First-principles data

## CmPd3 (Pm-3m), (111) surface, 9.4 Å film
v2-sregTM results
remark: not the ground state
workfunction: 4.02 eV